{"formula": "NbP", "sg": "P-6m2", "case": "neutral phosphorus-site vacancy, 36-atom cell, P-rich growth conditions", "xc": "SevenNet-l3i5 (machine-learned potential)", "defect formation energy [eV]": 3.17}
{"formula": "rutile GeO2", "sg": "P42/mnm", "case": "(100) surface, 4.4 Å film", "xc": "GGA-PBEsol", "electron affinity [eV]": 5.94}
{"formula": "NbWGe2Si2", "sg": "Amm2", "case": "(010) surface, 9.4 Å film", "xc": "MACE-MPA-0 (machine-learned potential)", "surface energy [J/m2]": 1.53}
{"formula": "NiCoAs2", "sg": "Pnnm", "xc": "GGA-PBEsol", "density of states within about 0.2 eV of the Fermi level [states/eV per atom]": 0.686}
{"formula": "AgHF2(11-20) slab", "sg": "R-3m", "case": "film thickness 7.4 Å", "xc": "HSE06@PBE", "computed smallest direct gap [eV]": 3.924}
{"formula": "ordered ScIn0.5Al0.5O3", "sg": "R3", "case": "cadmium-on-aluminum substitution, 1 of 4 replaced", "xc": "r²SCAN", "lattice constant a [Å]": 5.286, "lattice constant c [Å]": 14.19, "mean distance from the doped site to its 6 nearest neighbours [Å]": 2.220, "change in volume per atom [%]": 3.288}
{"formula": "NbSSe", "sg": "R3m", "case": "nanosheet, 1 layer thick", "xc": "PBE+D3(BJ)", "energy of formation [eV/atom]": -0.89}
{"formula": "FeCdO2", "sg": "I4_122", "xc": "PBE+U", "density of states within about 0.4 eV of the Fermi level [states/eV per atom]": 0.105, "spin polarisation near the Fermi level [%]": 60.48, "largest spin moment on one atom [μB]": 3.752}
{"formula": "SnZrSrBaO6", "sg": "Pmmm", "xc": "DFT-LDA", "remark": "doubtful", "hole mass (harmonic mean over directions) [m_e]": 1.118}
{"formula": "ZrHf2S6", "sg": "C2/m", "case": "nanosheet, 1 layer thick", "xc": "PBE+D3(BJ)", "cleavage energy [J/m2]": 0.40}
{"formula": "VNb", "sg": "Pm-3m", "xc": "GGA-PBE", "volume [Å³/atom]": 15.9}
{"formula": "YKS2(11-20) slab", "sg": "R-3m", "case": "film thickness 8.1 Å", "xc": "GGA-PBE", "mean distance to the nearest neighbour [Å]": 2.766, "distance between the film's outermost nuclei [Å]": 6.440, "shortest distance between two atoms [Å]": 2.587}
{"formula": "corundum-type Ti2O3", "sg": "R-3c", "case": "(0001) surface, 4.6 Å film", "xc": "CHGNet 0.3.0 (machine-learned potential)", "surface energy [J/m2]": 0.81}
{"formula": "ordered Ge0.5Si0.5O2", "sg": "P2_1", "case": "neutral silicon-site vacancy, relative to the pure elements, supercell of 24 atoms", "xc": "SevenNet-0 (machine-learned potential)", "defect formation energy [eV]": 15.37}
{"formula": "CSi5", "sg": "P3m1", "case": "neutral silicon-site vacancy (site 5 of 5), simulation box of 24 atoms", "xc": "GGA-PBEsol", "remark": "doubtful: the result may have an error that comes from the set-up or the analysis", "mean outward shift of the defect site's first shell of neighbours [Å]": 0.176}
{"formula": "AlBNP", "sg": "Pmm2", "case": "carbon-on-nitrogen substitution, 25% C substitution", "xc": "GGA-PBEsol", "density of states within about 0.4 eV of the Fermi level [states/eV per atom]": 0.137}
{"formula": "Mn2Co3Ni3", "sg": "P-4m2", "case": "Zn substituting for Ni (next to 4 Co, 4 Mn and 4 Ni), 16.7% Zn", "xc": "GGA-PBE", "lattice constant a [Å]": 3.627, "mean distance from the doped site to its 12 nearest neighbours [Å]": 2.549, "change in volume per atom [%]": 1.907}
{"formula": "Mo2S3Te", "sg": "Cm", "case": "sheet, 1 layer", "xc": "rev-vdW-DF2", "mean electron mass [m_e]": 0.57}
{"formula": "spinel Al2CdO4", "xc": "GGA-PBE", "density [g/cm³]": 5.025, "mean distance to the nearest neighbour [Å]": 1.986, "lattice constant a [Å]": 8.476, "mean distance from Al to its 6 nearest neighbours [Å]": 1.961}
{"formula": "BiAgO2(0 1 0) slab", "sg": "C2/m", "case": "film thickness 8.8 Å", "xc": "GGA-PBEsol", "surface energy [J/m2]": 0.37}
{"formula": "Ni3CuI8", "sg": "C2/m", "case": "nanosheet, N = 2 layers", "xc": "DFT-LDA", "net moment [μB/atom]": 0.43}
{"formula": "Ti2EuSrO6", "sg": "Fm-3m", "xc": "GGA-PBE", "density of states within about 0.4 eV of the Fermi level [states/eV per atom]": 0.474, "spin polarisation near the Fermi level [%]": 65.61, "largest spin moment on one atom [μB]": 6.591}
{"formula": "IrCuAl2", "sg": "Cmme", "case": "(110) surface, 6.5 Å film", "xc": "PBE+rVV10L", "remark": "doubtful: it includes the strain energy of another functional's geometry", "surface energy [J/m2]": 1.87}
{"formula": "gamma AlTi", "xc": "EAM (force field)", "energy of mixing from Al and Ti in the Fm-3m structure [meV/atom]": -409.3}
{"formula": "CoCuBaAs2", "sg": "I-4m2", "xc": "PET-OMat-S (machine-learned potential)", "lowest optical phonon at the zone centre (negative if imaginary) [cm⁻¹]": 76.41}
{"formula": "HfTa2C3", "sg": "Immm", "xc": "PET-OMat-S (machine-learned potential)", "energy of formation [eV/atom]": -0.79}
{"formula": "InAl4", "sg": "I4/mmm", "case": "(110) surface, 8.5 Å film", "xc": "GGA-PBE", "surface energy [J/m2]": 0.65}
{"formula": "Au3LiRb2", "sg": "P-3m1", "xc": "GGA-PBEsol", "remark": "doubtful: the gap is so narrow that the bands may be inverted", "mean electron mass [m_e]": 0.44}
{"formula": "Al2AuInP4", "sg": "Pmm2", "xc": "GGA-PBEsol", "density of states within about 0.4 eV of the Fermi level [states/eV per atom]": 0.358}
{"formula": "SnO2", "case": "(110)-cut slab, t ≈ 7 Å, outermost Sn atoms replaced with Zr", "xc": "DFT-LDA", "computed smallest direct gap [eV]": 1.827}
{"formula": "SnMgN2(11-20) slab", "sg": "R3m", "case": "film thickness 3.4 Å", "xc": "DFT-LDA", "electron affinity [eV]": 4.41}
{"formula": "InAl7N8", "sg": "P3m1", "xc": "GGA-PBEsol", "lattice constant a [Å]": 3.159, "lattice constant c [Å]": 20.45}